First-principles data

- zinc scandium oxide (ZnSc2O4) (Fd-3m, no. 227): r2SCAN B_0 165 GPa
- Sc9In3O2 (P-3m1): r2SCAN B_0 88 GPa